Computed values

With DFT-LDA, we obtain for monolayer NbOCl2 (NbOI2 type) (at +4% strain along the halogen-bridged axis with the other axis held, relaxed from a polar start) (remark: not checked against measurements) a lattice constant along the M–O chain axis of 3.821 Å, a unit-cell length along the halogen-bridged direction of 6.854 Å, a vertical distance between the topmost and bottommost atoms of 3.80 Å, a dimerization of the metal atoms, long minus short metal–metal separation across the halogen bridges of 0.884 Å, a 2D in-plane polarisation of 66 pC/m and a cation effective charge over the full polar displacement of 10.7 e.